compound  symmetry  functional  ε′(633 nm)  absorptive part ε2 of the complex permittivity for 633 nm light
WMo8  I4/mmm  r²SCAN  3.5  31
LaRuIn  Pnma  r²SCAN  1.5  23
Sr3Ir7Ga2  R-3m  r²SCAN  -14  25
Sr7Sb3O2  I4/mmm  r²SCAN+rVV10  6.0  0.24
ScCu2Ge2  I4/mmm  r²SCAN  -1.3  21
Y2AgSi  Amm2  r²SCAN  -0.35  18
Ta2VB6  P6/mmm  r²SCAN  -16  17
Ag5AuZn4  C2/m  r²SCAN  -20  17